formula, space group, system, functional, remark, result
"4.5×10²⁰ cm⁻³ In-doped SiC (polytype 3C, F-43m, C-site dopant fraction 0.926%)", -, "periodic charge-neutral doping, pristine r2SCAN lattice constants, SOC not included", TASK on r2SCAN geometries, not checked against measurements, "band velocity relative to the undoped band's (corrected for the array's band folding, valence band, at the level that one hole per dopant would reach) 0.96; spectral weight kept by the unfolded band (valence band, at the level that one hole per dopant would reach) 84 %; share of the band on In (valence band, at the level that one hole per dopant would reach) 0.3 %; share of the band on the replaced atom before doping (valence band, at the level that one hole per dopant would reach) 0.7 %"
Ge on W's site in amorphous W2N, -, mean over sites, RPBE on r2SCAN geometries, not checked against measurements; a learned potential made the glass; sites were chosen for an easy hop of the host's atom, binding energy to a neighbouring W vacancy (positive if they attract) 0.29 eV
Ru_Cu substitutional defect in amorphous Cu50Ta50, -, arithmetic mean over sites, PBEsol on r2SCAN geometries, not checked against measurements; a learned potential made the glass; only 2 sites gave a value, substitution energy (against bulk Ru and bulk Cu) -0.59 eV
an adlayer of NH on Al-terminated NiAl(100), -, 1.0 nm² cell, r2SCAN+rVV10//rev-vdW-DF2, "not checked against measurements; the surface itself rearranges; lies above a mixture of thinner and denser layers in rev-vdW-DF2; may be far too high, as forms that rebuild the surface were set aside", "mean formation energy per adsorbate (10.0 per nm², against NH3(g) and H2(g)) -1.09 eV"
SiH2F2* → SiHF2* + H* on the Mo/Si-terminated (110) surface of tetragonal MoSi2, -, -, rev-vdW-DF2, this method missed its lab check; it probably has a faster way to split, activation barrier from the adsorbed reactant 0.05 eV; energy of the transition state relative to the gas-phase reactant -1.21 eV
polar o-ZrO2 co-doped on the cation sublattice with In (3.12%) and Ta (3.12%), -, "σ = 0, Zr30InTaO64 SQS (one configuration), monodomain, direction 1 = longest axis, direction 3 = +P defined from the fluorite structure", DFT-LDA, not checked against measurements, elastic constant C11 396 GPa; elastic constant C22 390 GPa; elastic constant C33 370 GPa; elastic constant C23 133 GPa; elastic constant C13 126 GPa; elastic constant C12 163 GPa
cubic BAs, -, "substitutional C impurity at the As site (C(As)), best-case growth conditions for incorporation, μ_C = 0 eV and μ_As = 0 eV with the elemental standard states as zero", r2SCAN with HSE06 band edges + a hydrogenic model with r2SCAN's band mass, not checked against measurements, formation energy with Fermi level at valence band top (charge 0) 2.41 eV
C40 NbSi2(0001)/Cl/C40 NbSi2(0001) junction with 6.7 Cl atoms/nm², -, "bottom-up layer sequence, 0° between close-packed rows", r²SCAN, this method missed its lab check; an idealized interface; the parted faces rebuild; it has moments that may be an artifact, work of separation (at the weakest cut) 0.50 J/m²
the gas-phase ligand exchange RhCl(CO)2 + SiH2Cl2 → RhH(CO)2 + SiHCl3, -, -, ωB97M-V//ωB97X-D3(BJ), not checked against measurements, "transition-state enthalpy at 298 K (relative to the separated reactants, singlet path, step 2 of 2) -56.4 kJ/mol"
low-density amorphous structure of InGaZnO4 at 4.75 grams per cubic centimetre, -, "O atom (bonded to 2 Ga and 1 Zn at 1.82 to 2.01 Å) (the higher in coupling of 2 such), quenched structure 2, no defects", LAK on r2SCAN geometries, such values missed their lab check; a learned potential made the glass, quadrupole coupling C_Q of ¹⁷O 5.42 MHz
amorphous Al2O3 with 7.2×10¹⁴ OH/cm², -, "MoCl5 adsorbed on a full inhibitor layer of ethanethiol (bound by EtSH + OH* → C2H5S* + H2O; 4.5 per nm²), 1.11 nm² supercell", r2SCAN+rVV10, not checked against measurements; one patch of a glass that a learned potential made; the slab has a lower form, molecular adsorption energy (negative if bound) -1.19 eV
IF4 + F⁻ channel of DEA to gaseous IF5, -, -, B2GP-PLYP-D3(BJ)//ωB97X-D3(BJ), not checked against measurements, thermochemical threshold energy at 0 K 0.32 eV
monoclinic Hf1 O2, P21/c, "baddeleyite phase, a < b < c, β = 100°, uniaxial compression along [100], all other stress components relaxed", r²SCAN, -, stiffness of the softest long-wavelength acoustic wave (at 10% compressive strain) 34.6 GPa
amorphous In-Ga oxide (In:Ga = 1:1), -, "O atom (bonded to 2 In; 3.77 Å from the defect) at an O vacancy holding one H (charge -1; as H on metal; the missing O was bonded to 3 In; nearest metals In at 1.6 Å, In at 2.1 Å, Ga at 3.1 Å, In at 3.5 Å and In at 3.6 Å)", r²SCAN, "such values missed their lab check; a learned potential made the glass; it may ionize in a larger cell; metals trap two of the electrons, and in HSE06 such forms are almost never as stable as charge +1", quadrupole coupling C_Q of ¹⁷O 5.59 MHz; field-gradient asymmetry η 0.77
the gas-phase reaction NbI5 + H2O → NbI4(OH) + HI, -, -, transition-state theory on ωB97M(2)//PBE0-D3(BJ), not checked against measurements; the barrier from the reactants' complex may be much higher, log10 of the rate per molecule in s⁻¹ under 100 Pa of the co-reactant (200 °C) -1.2; log10 of the rate per molecule in s⁻¹ under 100 Pa of the co-reactant (300 °C) -0.5; log10 of the rate per molecule in s⁻¹ under 100 Pa of the co-reactant (400 °C) -0.1
"AlN:Gd (8.33 cat%), layered hexagonal structure with the layers fixed flat", -, "fully relaxed, single Al44Gd4N48 SQS", HSE06 on r2SCAN+rVV10 geometries, this method missed its lab check; 4f levels left out, computed band gap (counting any defect levels) 3.86 eV
pristine W(110), -, "reaction Ru(EtCp)2 → C14H17Ru* + H* (by C-H scission; Ru(EtCp)2 = bis(ethylcyclopentadienyl)ruthenium) at a full inhibitor layer of trimethoxy(propyl)silane (bound by Si(nPr)(OMe)3 → SiC5H13O2* + CH2O* + ½ H2; 2.0 per nm²), cell footprint 1.48 nm², gas pressure set to 10 Pa", transition-state theory on optB88-vdW//r2SCAN+rVV10, "not checked against measurements; assumes that the H is carried off; the inhibitors move aside, over an unknown barrier; with estimated vibrations", "log10 of the net rate per site in s⁻¹, ignoring competing reactions (150 °C) -2.0; log10 of the net rate per site in s⁻¹, ignoring competing reactions (250 °C) -1.8; log10 of the net rate per site in s⁻¹, ignoring competing reactions (350 °C) -1.7"
2-atom Ru cluster on β-Si3N4(0001) with 6.0 Si-H and 6.0 NH per nm², -, "best structure found, including reacted configurations", r2SCAN+rVV10, "this method missed its lab check; it reacts with the surface, and a lower structure may well be missing", binding energy per atom against isolated adatoms (positive if bound) 1.11 eV; energy per atom relative to the bulk metal 3.06 eV; binding energy per atom against free atoms (positive if bound) 3.61 eV
"6-atom Au cluster on the bare, p(2×2)-reconstructed Si(100) surface with buckled dimers", -, no chemical reaction with the support, rev-vdW-DF2, "the same calculation in r2SCAN+rVV10 missed its lab check; a larger cell may hold a lower, longer shape; rests on an intact structure that is metastable against reacting with the surface", energy of the heaped or upright form less the flat-lying form 0.80 eV
AlN(0001) with H background coverage around the reaction site, -, "reaction H2(g) + Cl* → H* + HCl(g) (exchange with a surface group; the molecule's H atom bonds to the surface group's Cl atom, and the rest of the molecule stays on the surface) at a surface Al atom, 0.75 ML H coverage, H on an adjacent Al, 1.00 nm² surface cell", RPBE//r2SCAN+rVV10, not checked against measurements, reaction energy (from the separated reactants to the separated products) 1.28 eV
substitutional S impurity at a lattice site 2.1 Å beneath the (0001) surface of Ru, -, -, rev-vdW-DF2, this method missed its lab check on pure metals, "substitution energy (S taken from gaseous H2S minus H2, Ru returned to solid Ru) 1.77 eV; segregation energy (from the like site 4.2 Å deep, negative if this site is favored) -0.02 eV"
perovskite SrHfO3 with 1 Mg for Hf and 2 Ta for Hf in 8 formula units, -, "lowest arrangement found, stress-free, space group P-1, pseudocubic axes a ≤ b ≤ c", PBEsol on r2SCAN+rVV10 geometries, not checked against measurements, mean Born effective charge of Sr along a 2.55 e; mean Born effective charge of Sr along b 2.51 e; mean Born effective charge of Sr along c 2.55 e; mean Born effective charge of Mg along a 2.37 e; mean Born effective charge of Mg along b 2.61 e; mean Born effective charge of Mg along c 2.60 e
BaAg2Sn2, I4/mmm, r2SCAN structure, PBEsol + Boltzmann transport with a constant relaxation time, the same calculation in r2SCAN missed its lab check on Hall coefficients for a constant mean free path, ordinary weak-field Hall coefficient at 295 K (negative if electron-like) (field along a) 2.56 ×10⁻¹⁰ m³/C; ordinary weak-field Hall coefficient at 295 K (negative if electron-like) (field along c) -0.149 ×10⁻¹⁰ m³/C; ordinary weak-field Hall coefficient at 295 K (negative if electron-like) (averaged over directions) 1.65 ×10⁻¹⁰ m³/C
"dehydrated a-SiO2 (1.4 free OH nm⁻², strained and exposed Si)", -, "reaction [C6H5N]H* + HfCl4 → [C6H5N]HfCl3* + HCl at a full inhibitor layer of aniline (bound by aniline → C6H6N* + H*; 1.4 per nm²), less one molecule per cell,, 1.45 nm² supercell", ωB97M-V//r2SCAN+rVV10, not checked against measurements; one patch of a glass that a learned potential made; the slab has a lower form, reaction energy (from the separated reactants to the adsorbed products) -0.13 eV; reaction energy (from the separated reactants to the separated products) 0.27 eV